r2SCAN run on CaGeF6 (R-3) finished: volume = 14 Å³/atom
r2SCAN run on TiBeB (P63/mmc) finished: computed band gap = 0.0 eV
r²SCAN+rVV10 run on BaMg₂Sb₂ (P-3m1) finished: computed least direct gap = 1.93 eV
r²SCAN+rVV10 run on BiIn2O3F3 (P2/c) finished: computed least direct gap = 2.70 eV